Calculated properties

crystal; space group; system; theory; remark; result
extra Sn atom in amorphous SiO2 with one OH group per six Si; -; charge +1 e, most stable site in each amorphous cell, cell-averaged; DFT-r2SCAN; the glass is a bond-switching model; "Bader charge on the Sn atom 0.88 e; M_tot 1 μB"
a regular Zr-O bond near the interface of amorphous ZrO2 on amorphous Al2O3; -; 1.3 Å into the amorphous ZrO2 from interface 1, total charge 0, reaction: Zr-O + H2 → Zr-H + H-O; r2SCAN + harmonic transition-state theory; "one path at one site in one model; only H's modes are counted; no tunnelling; not checked against measurements"; "forward H/D kinetic isotope effect at 125 °C 3.0; forward H/D kinetic isotope effect at 400 °C 2.3; kr,H/kr,D at 125 °C 3.1; kr,H/kr,D at 400 °C 2.1"
O-site N in amorphous Ga-Zn mixed oxide ([Ga]:[Zn] = 1:1); -; in place of an O atom that was bonded to Ga at 1.85 and 1.89 Å and Zn at 2.12 and 2.25 Å, Fermi level at the bottom of the conduction band, with 1/2 N2 and 1/2 O2 as references; DD-PBE0; "a learned potential made the glass; not checked against measurements, and a related check on crystals missed; one site in one model"; "E_form, charge state +1 7.17 eV; E_form, charge state -1 2.92 eV"
amorphous In-Zn oxide (In:Zn = 5:1); -; O atom (neighbours In at 2.07 Å (which has 5 O), In at 2.13 Å (5 O), In at 2.13 Å (5 O), In at 2.22 Å (5 O)), defect-free, quenched sample 7, 1 eV broadening, energy scale calibrated to ZnO's measured peak; LAK with a full core hole on r2SCAN geometries; "such values missed their lab check; a learned potential made the glass"; "onset energy of the oxygen K-edge NEXAFS spectrum at the 0.25 Mb level 531.82 eV; spectral centroid Ec of the oxygen K-edge absorption in the range 528 to 548 eV 538.67 eV; energy of the 1st of 3 peaks in the oxygen K-edge X-ray absorption spectrum 533.5 eV; absorption peak position E_peak at the O K edge (peak 2 of 3) 538.1 eV; E_peak (O K-edge absorption, peak 3 of 3) 540.1 eV"
amorphous Ga2O3; -; O atom (bonded to 3 Ga at 1.82 to 2.13 Å), defect-free, quenched sample 8; r2SCAN with semicore states; "such values missed their lab check; a learned potential made the glass"; ¹⁷O quadrupole coupling C_Q (eQV_zz/h) 6.21 MHz
amorphous mixed oxide of indium, gallium and zinc in the atomic proportions 3:2:1; -; "O atom (bonded to 2 In and 1 Ga; 3.13 Å from the defect) at an O vacancy (charge 0; the missing O was bonded to 2 In and 1 Ga; nearest metals In at 1.5 Å, In at 1.8 Å, Ga at 2.2 Å, In at 3.6 Å and Ga at 3.7 Å)"; DFT-r2SCAN; "not checked against measurements; a learned potential made the glass; the structure isn't a minimum in HSE06; with the core hole its sign may differ"; "O 1s BE shift (initial state only) vs. mean O BE of the defect-free film -0.28 eV; initial-state oxygen 1s core-electron binding energy minus that of the same atom without the defect 0.13 eV"
bulk crystalline CoF2; P42/mnm; etch reaction CoF2(s) + 2 HCl(g) → CoCl2(g) + 2 HF(g); r2SCAN+rVV10; -; ΔE_overall per atom removed 2.19 eV
amorphous Ga-Zn-O with Ga:Zn = 1:5; -; "O atom (bonded to 1 Ga and 2 Zn; 2.57 Å from the defect) at interstitial H (charge -1; as H on metal; nearest metals Zn at 1.6 Å, Zn at 1.6 Å, Zn at 2.8 Å, Zn at 2.9 Å and Zn at 3.2 Å)"; LAK on r2SCAN geometries; "such values missed their lab check; a learned potential made the glass; usually not the lowest form at this charge; includes a lasting rearrangement of the glass"; ¹⁷O quadrupole coupling C_Q (eQV_zz/h) 4.36 MHz
Nb-substituted Ti(0001) (one host atom replaced in the top layer); -; -; rev-vdW-DF2; "this method missed its lab check on pure metals; magnetic, but relaxed without spin"; substitutional formation energy E_form (Nb supplied by solid niobium, Ti removed to solid titanium) 0.38 eV
a 2-atom Mn cluster on bare wurtzite ZnO(10-10); -; lowest form found, unreacted with the surface; r2SCAN+rVV10; "this method missed its lab check; the intact adatom is only metastable"; "cluster binding energy per atom vs. separated adatoms on the surface (positive = bound) 0.25 eV; ΔE for detaching one adatom to infinite separation on the surface 0.50 eV"
sapphire (alumina); -; Pd on the Al site (PdAl), charge 0, spin 1/2, about C1 symmetry, nucleus: O with 3 Al at 1.80 to 1.92 Å and 1 Pd at 2.10 Å, 2.1 Å from the atom with the most spin; r2SCAN on HSE06 geometries; in a test radical the isotropic part was over 25% off the all-electron value; "isotropic ¹⁷O hyperfine constant A_iso -85.4 MHz; anisotropic part b of the ¹⁷O hyperfine interaction (A∥ = a_iso + 2b) -24.7 MHz"
AlEt3 adsorbed on amorphous HfO2 with 6.7 F per nm²; -; coverage 0.84 × 10¹⁴ cm⁻², molecular state; r2SCAN+rVV10; "not checked against measurements; one small patch, and a learned potential made the glass; counts from the monomer, though the vapour can be largely dimers; the surface is metastable, as it has a lower form"; adsorption energy (negative if bound) -1.97 eV